Calculated properties

gaseous GeEt2; ωB97M-V//PBE0-D3(BJ); ground-state spin multiplicity, M = 2S + 1: 1
gaseous NEt⁺, rearranged, cation of: ethylnitrene; ωB97M-V//ωB97X-D3(BJ); spin multiplicity of the lowest electronic state: 2
gaseous Mo(EtCp)(CO)⁺, cation of: carbonyl(ethylcyclopentadienyl)molybdenum; ωB97M-V//ωB97X-D3(BJ); spin multiplicity of the lowest electronic state: 3
gaseous MoCl4(NH2); ωB97M-V//PBE0-D3(BJ); ground-state spin multiplicity, M = 2S + 1: 2
gaseous SnH2Ph⁻, anion of: dihydrido(phenyl)tin; ωB97M-V//ωB97X-D3(BJ); spin multiplicity of the lowest electronic state: 1
gaseous ReH2, name: rhenium dihydride; ωB97M-V//ωB97X-D3(BJ) (remark: a ground state's spin is unsure); spin multiplicity of the lowest electronic state: 6
gaseous RuMeCl2⁺, cation of: dichloro(methyl)ruthenium; ωB97M-V//ωB97X-D3(BJ) (remark: a ground state's spin is unsure); spin multiplicity of the lowest electronic state: 3
gaseous Mo(NtBu)Me, name: (tert-butylimido)(methyl)molybdenum; ωB97M-V//ωB97X-D3(BJ); spin multiplicity of the lowest electronic state: 4
gaseous FeF(CO)2⁻, anion of: dicarbonylfluoroiron; ωB97M-V//ωB97X-D3(BJ) (remark: spin-contaminated); spin multiplicity of the lowest electronic state: 3
gaseous Al(CH3CH)(C2H5)2; ωB97M-V//ωB97X-D3(BJ); spin multiplicity M of the ground electronic state: 2
gaseous CH2Ph⁻, anion of: benzyl radical; ωB97M-V//ωB97X-D3(BJ); spin multiplicity of the lowest electronic state: 1
gaseous IrCp(PMe3), name: (cyclopentadienyl)(trimethylphosphine)iridium; ωB97M-V//ωB97X-D3(BJ); spin multiplicity of the lowest electronic state: 3
gaseous [W(OEt)5]2; ωB97M-V//PBE0-D3(BJ) (remark: a ground state's spin is unsure); ground-state spin multiplicity, M = 2S + 1: 3
gaseous SnCl2(OMe)⁺, cation of: dichloro(methoxo)tin; ωB97M-V//ωB97X-D3(BJ); spin multiplicity of the lowest electronic state: 1
gaseous TiF3; ωB97M-V//ωB97X-D3(BJ); spin multiplicity M of the ground electronic state: 2
gaseous Mg(allyl)⁺, cation of: (allyl)magnesium; ωB97M-V//ωB97X-D3(BJ); spin multiplicity of the lowest electronic state: 1
gaseous Y(iPr-fmd), name: (N,N'-diisopropylformamidinato)yttrium; ωB97M-V//ωB97X-D3(BJ); spin multiplicity of the lowest electronic state: 1
gaseous IrCp(CO)⁻, anion of: carbonyl(cyclopentadienyl)iridium; ωB97M-V//ωB97X-D3(BJ); spin multiplicity of the lowest electronic state: 2
gaseous TaI2⁻, anion of: tantalum diiodide; ωB97M-V//ωB97X-D3(BJ) (remark: a ground state's spin is unsure); spin multiplicity of the lowest electronic state: 3
gaseous Ti(OEt)3⁺, cation of: triethoxotitanium; ωB97M-V//ωB97X-D3(BJ); spin multiplicity of the lowest electronic state: 1
gaseous FeOCl2⁻, anion of: dichlorooxoiron; ωB97M-V//ωB97X-D3(BJ); spin multiplicity of the lowest electronic state: 6
gaseous BEt2⁻, anion of: diethylboron; ωB97M-V//ωB97X-D3(BJ); spin multiplicity of the lowest electronic state: 1
gaseous OsCp⁺, cation of: (cyclopentadienyl)osmium; ωB97M-V//ωB97X-D3(BJ); spin multiplicity of the lowest electronic state: 1
gaseous OsI⁻, anion of: osmium monoiodide; ωB97M-V//ωB97X-D3(BJ); spin multiplicity of the lowest electronic state: 5